Computed values

HSE run on wurtzite ZnO in #186, substitutional Cu impurity at the Zn site adjacent to a substitutional Al impurity at the Zn site, charge +1, spin 1/2, about Cs symmetry, nucleus: O with 1 Cu at 1.93 Å and 3 Zn at 1.97 to 1.99 Å, 1.93 Å from the atom with the most spin, mean of 2 alike finished: isotropic ¹⁷O HFCC = -14.8 MHz, ¹⁷O dipolar hyperfine coupling T (A∥ = a_iso + 2T) = -9.63 MHz, e²qQ/h for ¹⁷O = -0.86 MHz, quadrupole asymmetry parameter = 0.15, Voronoi spin population of the atom = 0.051 electrons, l = 0 projected spin population in the atom's PAW sphere = 0.002 electrons
r2SCAN+rVV10 run on pristine α-quartz SiO₂(0001) reconstructed to close the surface with siloxane bridges, reaction GaMe3 → GaMe2* + Me* (dissociative adsorption), slab area 1.44 nm² per cell (remark: one edge is a state of the slab's back) finished: theoretical E_gap (thin slab, incl. surface states, before reaction) = 6.52 eV, theoretical energy gap of the thin slab including surface states at the reaction's saddle point = 5.63 eV
r2SCAN+rVV10 run on polar orthorhombic (Pca21) Hf₀.₅Zr₀.₅O₂ with Gd on 12.5% of the cation sites and F on 6.25% of the anion sites, fully relaxed Hf₁₄Zr₁₄Gd₄O₆₀F₄ supercell, one special quasi-random structure (remark: not checked against measurements) finished: average high-frequency dielectric constant ε∞ = 4.69
r2SCAN on r2SCAN+rVV10 geometries run on a-Si:H (10% H, H₁₂Si₁₀₈ cell), reaction Si-H + HBr → Si-Br + H2 of one molecule with one Si-H bond, cleaving one typical 1.5 Å bond, attacked Si center with r_Si–H = 1.50 Å and r_Si–Si = 2.33/2.35/2.48 Å, leaving H coordinated by 1 Si (remark: barely checked against measurements; a learned potential made the glass; some cells of the glass have a lower form; probably about 0.2 eV too low, to judge by coupled cluster on molecules) finished: ΔE‡ (relative to the separated gas molecule and glass) = 1.52 eV
B3LYP-D4/C-PCM run on first transition state in the aqueous cleavage of the Si-O bond of Si(CH2OH)(OH)2-OSiH3 (a cluster model of a low-k film or a silane's monolayer) by water, 3 further explicit waters, in pure water, associative path; at this point: Si-O forms and 2 H transfers finished: Si–O_LG distance (LG: leaving group) = 1.787 Å, magnitude of the imaginary vibrational frequency = 660 1/cm, r(Si–O, forming) = 1.820 Å, entering group–reaction centre–leaving group angle = 179 degrees
r2SCAN + transition-state theory with a kT/h prefactor run on trivalent silicon defect bonded to three oxygen atoms near the SiO₂/Si(001) interface in model 4, 3.3 Å into the amorphous SiO2 from interface 1, total charge 0, reaction: Si• + H2O → Si-OH + H (remark: one path at one site in one model; the bonds that change differ from those named; a higher saddle may be missing; only one step of a longer route, starting from an intermediate; not checked against measurements) finished: common logarithm of the zero-point-corrected back-reaction rate in s⁻¹ at 125 °C = 5.1, common logarithm of the zero-point-corrected back-reaction rate in s⁻¹ at 400 °C = 8.6
RPBE run on diffusion of the interstitial H along the (103)[010] symmetric tilt grain boundary in C11b MoSi2 (remark: not checked against measurements) finished: segregation energy referenced to the identical defect in bulk MoSi₂ (negative values favor segregation) = 0.04 eV
optB88-vdW//rev-vdW-DF2 run on the reaction TiI4(g) + 4/3 NH3(g) → TiN(s) + 1/6 N2(g) + 4 HI(g) (remark: this method missed its lab check, putting depositions too far uphill) finished: electronic energy change of the reaction, ΔE = 1.91 eV, ΔrG at 200 °C, pi = 1 bar for every gas = 0.40 eV, ΔrG at 300 °C, pi = 1 bar for every gas = 0.19 eV, ΔrG at 400 °C, pi = 1 bar for every gas = -0.03 eV